{"formula": "(10-10)-oriented 2H-AlP surface", "case": "13.4 Å film", "xc": "DFT (r2SCAN)", "mean distance to the closest neighbouring atom [Å]": 2.328, "slab thickness d between the centres of the outermost atoms [Å]": 11.50, "min. internuclear distance [Å]": 2.241}
{"formula": "(10-10)-oriented 2H-SiC surface", "sg": "P63mc", "case": "10.7 Å film, hydrogen-capped", "xc": "RPBE", "calculated minimum direct energy gap [eV]": 3.042, "measured": "bulk SiC (3C, F-43m): smallest direct gap = 6.0 eV (298 K)"}
{"formula": "(11-20)-oriented ordered PbS0.5Se0.5 surface", "sg": "R-3m", "case": "8.6 Å film", "xc": "optB88-vdW", "electron affinity [eV]": 3.5}
{"formula": "RbBiO3", "sg": "Pm-3m", "xc": "DFT (r2SCAN)", "volume per atom [Å^3/atom]": 15}
{"formula": "Na2Au2PbGe", "sg": "Cm", "xc": "DFT (r2SCAN)", "density of electronic states g(E) within roughly 0.4 eV on either side of the Fermi level [states/eV per atom]": 0.273}
{"formula": "BaSrTiPbO6", "sg": "Pmm2", "xc": "DFT (r2SCAN)", "remark": "doubtful", "harmonic average of the effective mass of holes over crystal directions [m_0]": 1.243}
{"formula": "Si2N2O", "sg": "Cmc21", "case": "substitutional antimony on the silicon site (Sb_Si), 1 in 12", "xc": "BLYP", "M_tot per cell [Bohr magnetons]": 1, "maximum local spin moment [Bohr magnetons]": 0.303}
{"formula": "(11-20)-oriented BAlNP surface", "sg": "R3m", "case": "7.9 Å film", "xc": "HSE06@PBE", "calculated bandgap [eV]": 1.8}